crystal  system  functional  remark  absolute IR intensity A per cell (E-field perpendicular to the surface) [km/mol]
hydroxylated α-cristobalite SiO<sub>2</sub>(101) (single silanols, 4.9 OH/nm²)  band of the symmetric Si-C stretch of CH3 bonded to Si (mixed with the Si-O stretch of O bonded to C and Si; motion of the slab's own bonds; one mode per cell) at the reacting site after the step O-H* + SiMe3(OMe) → O-SiMe2(OMe)* + CH4, supercell cross-section 1.6 nm²  r2SCAN+rVV10  not checked against measurements; the product may have lower forms; less sure, as it couples to atoms that were held  2.3